First-principles data

With r²SCAN+rVV10, we obtain for trigonal La2TeS2 in P-3m1 a compression modulus of 59 GPa.
Calculations on monoclinic Ga2Au4Sr3 in C2/m with r2SCAN yield a compression modulus of 55 GPa.
With r2SCAN, we obtain for MgRuGe4 in I4/mcm a compression modulus of 93 GPa.
With r2SCAN, we obtain for trigonal In7ZnMg4 in P-3m1 a compression modulus of 48 GPa.
With r2SCAN, we obtain for tetragonal Au3PtPd12 in P4/mmm a compression modulus of 181 GPa.
Calculations on Fe2RhPt in P4/mmm with r2SCAN yield a compression modulus of 215 GPa.
Calculations on hexagonal DyCoC6N6 in P6_3/mmc with r2SCAN yield a compression modulus of 57 GPa.
With r2SCAN, we obtain for trigonal Ru2MgO6 in P-31m a compression modulus of 127 GPa.
With r2SCAN, we obtain for ScAuSi in P-6m2 a compression modulus of 125 GPa.
With r²SCAN+U, we obtain for monoclinic MnSrSi2O6 in C2/c a compression modulus of 115 GPa.
With r2SCAN, we obtain for NbWCr4 in F-43m a compression modulus of 266 GPa.
Calculations on hexagonal GaEuGe in P6_3/mmc with r2SCAN yield a compression modulus of 56 GPa.